formula & system & method & remark & result \\
\hline
the aqueous reaction Si(OH)2(CH3)(NHSiH3) + H2O → Si(OH)3(CH3) + SiH3(NH2) & undissociated molecules at 1 mol/L in pure water, no explicit solvent & PBE0-D3(BJ)/SMD//B3LYP-D4 & checked against only a few measurements & Gibbs energy of reaction at 25 °C -35.1 kJ/mol \\
reaction NH3 + SiF(OH)3 → HF + Si(OH)3(NH2) in aqueous solution & 1 mol dm⁻³ in pure water, undissociated forms, no explicit solvent & ωB97M-V/C-PCM//B3LYP-D4 & checked against only a few measurements & Gibbs energy of reaction at 25 °C 81.8 kJ/mol \\
aqueous reaction HOOCCOOH + Hf(OH)3(OHf(OH)3) → Hf(OH)3(OC(O)(C(O)(OH))) + Hf(OH)4 & 1 mol dm⁻³ in pure water, undissociated forms, no explicit solvent & DLPNO-CCSD(T)/CBS//B3LYP-D4 plus ωB97M-V/SMD solvation & checked against only a few measurements & Gibbs energy of reaction at 25 °C 4.8 kJ/mol \\
transformation of Ti(OH)3(OTiF(OH)2) into TiF(OH)3 and Ti(OH)4 by reaction with H2O under aqueous conditions & 1 mol dm⁻³ in pure water, undissociated forms, no explicit solvent & ωB97M-V/C-PCM//B3LYP-D4 & checked against only a few measurements & Gibbs energy of reaction at 25 °C 3.8 kJ/mol \\
reaction between H3PO4 and Si(OH)2(GeH3)2 in aqueous solution giving Si(OH)2(GeH3)(OP(O)(OH)2) and GeH4 & 1 mol dm⁻³ in pure water, undissociated forms, no explicit solvent & LC-ωPBE-D3(BJ)/SMD//B3LYP-D4 & checked against only a few measurements & Gibbs energy of reaction at 25 °C -100.4 kJ/mol \\
reaction H2O + SiH(SiH3)3 → SiH(OH)(SiH3)2 + SiH4 in aqueous solution & 1 mol dm⁻³ in pure water, undissociated forms, no explicit solvent & ωB97M-V/C-PCM//B3LYP-D4 & checked against only a few measurements & Gibbs energy of reaction at 25 °C -64.4 kJ/mol \\
the aqueous reaction H2O + H14OSi9 (SMILES O[Si]12[SiH2][SiH]3[SiH2][SiH]([SiH2][SiH]1[SiH2]3)[SiH2]2) → H16O2Si9 (SMILES O[Si]1(O)[SiH2][SiH]2[SiH2][SiH2][SiH2][SiH]([SiH2]2)[SiH2]1) & undissociated molecules at 1 mol/L in pure water, no explicit solvent & LC-ωPBE-D3(BJ)/SMD//B3LYP-D4 & checked against only a few measurements & Gibbs energy of reaction at 25 °C -63.1 kJ/mol \\
reaction H2O + SnH3(GeH3) → GeH3(OH) + SnH4 in aqueous solution & 1 mol dm⁻³ in pure water, undissociated forms, no explicit solvent & PBE0-D3(BJ)/SMD//B3LYP-D4 & checked against only a few measurements & Gibbs energy of reaction at 25 °C 28.8 kJ/mol \\
reaction H2O + SiF2(OH)(OSiF3) → SiF3(OH) + SiF2(OH)2 in aqueous solution & 1 mol dm⁻³ in pure water, undissociated forms, no explicit solvent & DLPNO-CCSD(T)/CBS//B3LYP-D4 plus ωB97M-V/SMD solvation & checked against only a few measurements & Gibbs energy of reaction at 25 °C -7.4 kJ/mol \\
the aqueous reaction HF + SiH(OH)2(GeH3) → SiHF(OH)2 + GeH4 & undissociated molecules at 1 mol/L in pure water, no explicit solvent & LC-ωPBE-D3(BJ)/SMD//B3LYP-D4 & checked against only a few measurements; the continuum hydrates HF too weakly & Gibbs energy of reaction at 25 °C -139.3 kJ/mol \\
aqueous reaction H2O2 + H14Si9 (SMILES [SiH2]1[SiH]2[SiH2][SiH]3[SiH2][SiH]1[SiH2][SiH]3[SiH2]2) → H2O + H14OSi9 (SMILES O[Si]12[SiH2][SiH]3[SiH2][SiH]([SiH2][SiH]1[SiH2]3)[SiH2]2) & 1 mol dm⁻³ in pure water, undissociated forms, no explicit solvent & PBE0-D3(BJ)/SMD//B3LYP-D4 & checked against only a few measurements & Gibbs energy of reaction at 25 °C -389.0 kJ/mol \\
reaction HF + GeH(GeH3)3 → GeHF(GeH3)2 + GeH4 in aqueous solution & 1 mol dm⁻³ in pure water, undissociated forms, no explicit solvent & LC-ωPBE-D3(BJ)/SMD//B3LYP-D4 & checked against only a few measurements; the continuum hydrates HF too weakly & Gibbs energy of reaction at 25 °C -12.0 kJ/mol \\
the aqueous reaction HF + SiF(OSiH3)3 → SiF2(OSiH3)2 + SiH3(OH) & undissociated molecules at 1 mol/L in pure water, no explicit solvent & LC-ωPBE-D3(BJ)/SMD//B3LYP-D4 & checked against only a few measurements; the continuum hydrates HF too weakly & Gibbs energy of reaction at 25 °C -19.7 kJ/mol \\
reaction between Si(CH3)(OSiH3)3 and H2SO4 in aqueous solution giving Si(CH3)(OSiH3)2(OS(O)2(OH)) and SiH3(OH) & 1 mol dm⁻³ in pure water, undissociated forms, no explicit solvent & DLPNO-CCSD(T)/CBS//B3LYP-D4 plus ωB97M-V/SMD solvation & checked against only a few measurements & Gibbs energy of reaction at 25 °C 15.5 kJ/mol \\
reaction H3PO4 + SiH3(NHSiH3) → SiH3(NH2) + P(O)(OH)2(OSiH3) in aqueous solution & 1 mol dm⁻³ in pure water, undissociated forms, no explicit solvent & PBE0-D3(BJ)/SMD//B3LYP-D4 & checked against only a few measurements & Gibbs energy of reaction at 25 °C -24.1 kJ/mol \\
reaction HBr + Ga(OH)2(NH2)(H2O) → NH3 + GaBr(OH)2(H2O) in aqueous solution & 1 mol dm⁻³ in pure water, undissociated forms, no explicit solvent & ωB97M-V/SMD//B3LYP-D4 & checked against only a few measurements & Gibbs energy of reaction at 25 °C -32.7 kJ/mol; electronic energy of reaction -38.1 kJ/mol \\
the aqueous reaction HCl + SiF(NHSiH3)3 → SiFCl(NHSiH3)2 + SiH3(NH2) & undissociated molecules at 1 mol/L in pure water, no explicit solvent & ωB97M-V/C-PCM//B3LYP-D4 & checked against only a few measurements & Gibbs energy of reaction at 25 °C -20.5 kJ/mol \\
HF(aq) + Zn(OH)(OIn(OH)2(H2O))(H2O)2(aq) → InF(OH)2(H2O)(aq) + Zn(OH)2(H2O)2(aq) & 1 mol dm⁻³ in pure water, undissociated forms, no explicit solvent & LC-ωPBE-D3(BJ)/SMD//B3LYP-D4 & checked against only a few measurements; the continuum hydrates HF too weakly & Gibbs energy of reaction at 25 °C 17.4 kJ/mol \\
the aqueous reaction NH3 + Si(OH)3(OB(OH)2) → B(OH)2(NH2) + Si(OH)4 & undissociated molecules at 1 mol/L in pure water, no explicit solvent & r2SCAN-D4/SMD//B3LYP-D4 & checked against only a few measurements & Gibbs energy of reaction at 25 °C 18.5 kJ/mol \\
reaction H2O + SiH(OH)(SiH3)(OSiH3) → Si(OH)2(SiH3)(OSiH3) + H2 in aqueous solution & 1 mol dm⁻³ in pure water, undissociated forms, no explicit solvent & ωB97M-V/SMD//B3LYP-D4 & checked against only a few measurements & Gibbs energy of reaction at 25 °C -92.2 kJ/mol; electronic energy of reaction -78.6 kJ/mol \\
reaction HCl + SiF(OSiH3)3 → SiFCl(OSiH3)2 + SiH3(OH) in aqueous solution & 1 mol dm⁻³ in pure water, undissociated forms, no explicit solvent & PBE0-D3(BJ)/SMD//B3LYP-D4 & checked against only a few measurements & Gibbs energy of reaction at 25 °C 18.2 kJ/mol \\
reaction H2O + Ge(OH)3(GeH3) → GeH4 + Ge(OH)4 in aqueous solution & 1 mol dm⁻³ in pure water, undissociated forms, no explicit solvent & ωB97M-V/SMD//B3LYP-D4 & checked against only a few measurements & Gibbs energy of reaction at 25 °C -9.5 kJ/mol; electronic energy of reaction 5.3 kJ/mol \\
the aqueous reaction HOCl + SiH2(GeH3)2 → HCl + SiH2(GeH3)(OGeH3) & undissociated molecules at 1 mol/L in pure water, no explicit solvent & r2SCAN-D4/SMD//B3LYP-D4 & checked against only a few measurements & Gibbs energy of reaction at 25 °C -325.9 kJ/mol \\
the aqueous reaction H2O2 + H16O2Si10 (SMILES O[Si]1(O)[SiH]2[SiH2][SiH]3[SiH2][SiH]([SiH2]2)[SiH2][SiH]1[SiH2]3) → H2O + H16O3Si10 (SMILES O[Si]1(O)O[SiH]2[SiH2][SiH]3[SiH2][SiH]([SiH2]2)[SiH2][SiH]1[SiH2]3) & undissociated molecules at 1 mol/L in pure water, no explicit solvent & ωB97M-V/SMD//B3LYP-D4 & checked against only a few measurements & Gibbs energy of reaction at 25 °C -515.2 kJ/mol; electronic energy of reaction -531.0 kJ/mol \\